Simulation summary

r2SCAN meta-GGA gives a Cl substitutional on Se adjacent to a Zn vacancy (ClSe–VZn) in sphalerite ZnSe (lowest formation energy configuration for each q) (remark: not checked against measurements) a relaxation volume in charge state -1 with the Fermi level at the valence band maximum of -11.5 Å³, a defect relaxation volume in charge state -1 at E$_F$ = E$_{CBM}$ of -22.0 Å³, a dΔE_f/dε for (001) in-plane biaxial strain (positive in tension), q = -1, ε$_F$ = 0 at the VBM of 39 meV/%, a rate of change of the formation energy with uniaxial-stress tensile strain along [110], q = -1, Fermi energy at the valence band edge, lowest value over orientations of 17 meV/% and a maximum strain derivative of the defect formation energy over orientations, uniaxial tension along [110], charge state -1, Fermi level at the VBM of 23 meV/%.

r2SCAN meta-GGA predicts that migration of the I interstitial in IrO$_2$ in P4$_2$/mnm (highest TS for [001] diffusion, I coordination: 6 O + 6 Ir) (remark: rough, from a coarse k-mesh) has a relaxation volume ΔV$_{rel}$ of 15.1 Å³.

HSE06 hybrid DFT predicts that a Ga substitutional on Al adjacent to a La substitutional on Al (GaAl–LaAl) in α-Al$_2$O$_3$ in R$\bar{3}$c (lowest formation energy configuration for each q) (remark: not checked against measurements) has a relaxation volume in charge state -2 with the Fermi level at the valence band maximum of 32.2 Å³, a defect relaxation volume in charge state -2 at E$_F$ = E$_{CBM}$ of 15.8 Å³, a dΔE_f/dε for (001) in-plane biaxial strain (positive in tension), q = -2, ε$_F$ = 0 at the VBM of -1260 meV/%, a rate of change of the formation energy with uniaxial-stress tensile strain along [100], q = -2, Fermi energy at the valence band edge, lowest value over orientations of -495 meV/% and a maximum strain derivative of the defect formation energy over orientations, uniaxial tension along [100], charge state -2, Fermi level at the VBM of -384 meV/%.

HSE06 hybrid DFT gives the Cr interstitial ($\mathrm{Cr_{i}}$) in Si$_2$N$_2$O in Cmc2$_1$ (lowest-energy state along the hop path) (remark: a rival form or path lies close; not checked against measurements) a relaxation volume in charge state +2 with the Fermi level at the valence band maximum of -6.8 Å³ and a defect relaxation volume in charge state +2 at E$_F$ = E$_{CBM}$ of 11.7 Å³.

DD-r²SCAN predicts that a Tc substitutional on In (TcIn) in cubic InP in F$\bar{4}$3m (lowest formation energy configuration for each q) has a relaxation volume in charge state +1 with the Fermi level at the valence band maximum of -12.2 Å³, a defect relaxation volume in charge state +1 at E$_F$ = E$_{CBM}$ of 1.9 Å³, a dΔE_f/dε for (001) in-plane biaxial strain (positive in tension), q = +1, ε$_F$ = 0 at the VBM of 49 meV/% and a strain derivative of the defect formation energy under uniaxial tension along [110], charge state +1, Fermi level at the VBM of 24 meV/%.

r2SCAN meta-GGA gives S migration by the interstitial mechanism in ScAl in Pm-3m (at the highest saddle for diffusion in three dimensions, S next to 3 Al and 2 Sc, host Al displaced off the lattice sites) (remark: rough, from a coarse k-mesh) a relaxation volume ΔV$_{rel}$ of 24.4 Å³.

HSE06 hybrid DFT gives the Hf interstitial ($\mathrm{Hf_{i}}$) in wurtzite BeO (lowest-energy state along the hop path) (remark: a rival form or path lies close; not checked against measurements) a relaxation volume in charge state +4 with the Fermi level at the valence band maximum of 26.7 Å³ and a defect relaxation volume in charge state +4 at E$_F$ = E$_{CBM}$ of 58.7 Å³.

r2SCAN meta-GGA predicts that a Mg substitutional on Hf adjacent to a Ti substitutional on Hf (MgHf–TiHf) in ordered Hf$_{0.5}$Zr$_{0.5}$O$_2$ in Pc (alloy with ordered site occupancies, energetically preferred defect structure taken separately for each charge) (remark: not checked against measurements) has a relaxation volume in charge state -2 with the Fermi level at the valence band maximum of -0.9 Å³, a defect relaxation volume in charge state -2 at E$_F$ = E$_{CBM}$ of -5.0 Å³, a dΔE_f/dε for (001) in-plane biaxial strain (positive in tension), q = -2, ε$_F$ = 0 at the VBM of 41 meV/% and a strain derivative of the defect formation energy under uniaxial tension along [100], charge state -2, Fermi level at the VBM of 34 meV/%.

r2SCAN meta-GGA predicts that Co on Y's site in cubic Y2O3 in Ia-3 (in its lowest form at each charge) (remark: not checked against measurements) has a relaxation volume in charge state -1 with the Fermi level at the valence band maximum of -6.2 Å³ and a defect relaxation volume in charge state -1 at E$_F$ = E$_{CBM}$ of -10.6 Å³.

r2SCAN meta-GGA gives an As substitutional on P adjacent to a P vacancy (AsP–VP) in 3C-GaP (lowest-energy state along the hop path) (remark: a rival form or path lies close; not checked against measurements) a relaxation volume in charge state -1 with the Fermi level at the valence band maximum of -16.0 Å³ and a defect relaxation volume in charge state -1 at E$_F$ = E$_{CBM}$ of -13.0 Å³.

GGA-PBEsol predicts that substitutional P (PAu) in face-centered cubic Au (remark: this method missed its lab check) has a relaxation volume ΔV$_{rel}$ of 0.1 Å³, a slope of the defect formation energy versus biaxial strain in the (111) plane (tensile positive) of -1 meV/%, a dE_f/dε for uniaxial stress ∥ [100] (ε > 0 in tension, min. over orientations) of -4 meV/% and a dE_f/dε for uniaxial stress ∥ [100] (ε > 0 in tension, max. over orientations) of 2 meV/%.

r2SCAN meta-GGA predicts that migration of the C interstitial in TaN in P$\bar{6}$2m (C substitutional on a N site by kick-out in the ground state, highest saddle of [001] migration, C coordinated by 1 N, host N atoms off their lattice sites) (remark: rough, from a coarse k-mesh) has a relaxation volume ΔV$_{rel}$ of 11.1 Å³.

HSEsol gives an In substitutional on Hf adjacent to an O vacancy (InHf–VO) in m-HfO$_2$ (lowest formation energy configuration for each q) (remark: not checked against measurements) a relaxation volume in charge state +2 with the Fermi level at the valence band maximum of 1.3 Å³ and a defect relaxation volume in charge state +2 at E$_F$ = E$_{CBM}$ of 5.0 Å³.

HSE06 hybrid DFT gives Os on Ge's site in rutile GeO2 in P42/mnm (in its lowest form at each charge) (remark: the spin is unsure; not checked against measurements) a relaxation volume in charge state +1 with the Fermi level at the valence band maximum of 5.2 Å³ and a defect relaxation volume in charge state +1 at E$_F$ = E$_{CBM}$ of 13.7 Å³.

r2SCAN meta-GGA predicts that an As substitutional on Si adjacent to a Sc substitutional on Si (AsSi–ScSi) in 4H-SiC (lowest formation energy configuration for each q) (remark: not checked against measurements) has a relaxation volume in charge state +1 with the Fermi level at the valence band maximum of 11.3 Å³, a defect relaxation volume in charge state +1 at E$_F$ = E$_{CBM}$ of 11.6 Å³, a dΔE_f/dε for (001) in-plane biaxial strain (positive in tension), q = +1, ε$_F$ = 0 at the VBM of -372 meV/%, a rate of change of the formation energy with uniaxial-stress tensile strain along [100], q = +1, Fermi energy at the valence band edge, lowest value over orientations of -155 meV/% and a maximum strain derivative of the defect formation energy over orientations, uniaxial tension along [100], charge state +1, Fermi level at the VBM of -146 meV/%.

DD-r²SCAN predicts that a C substitutional on Si adjacent to the Na interstitial ($\mathrm{C_{Si}}$–$\mathrm{Na_{i}}$) in low quartz (SiO$_2$) (lowest formation energy configuration for each q) (remark: not checked against measurements) has an Ω$_{rel}$ at q = 0 of 8.3 Å³.